{"compound": "ordered Sr2Sb0.75As0.25", "space_group": "Amm2", "method": "r2SCAN", "mean distance from As to its 9 nearest neighbours [Å]": 3.461}